| Compound | Space group | Method | Renormalised Coulomb pseudopotential (phonon energy 25 meV) |
|---|---|---|---|
| rhombohedral Zr7N6H2 | R-3m | a calculation of the electrons' pair interaction (RPA screening on LDA's bands, with Morel-Anderson retardation) | 0.09 |
| rhombohedral Li2Zr3N4 | R-3m | a calculation of the electrons' pair interaction (RPA screening on LDA's bands, with Morel-Anderson retardation) | 0.11 |